AsSe3S2F [P1] by r2SCAN+D3(BJ) => formation energy per atom -0.39 eV per atom
HfW2O8 [P-3m1] by DD-r2SCANH => theoretical bandgap 6.80 eV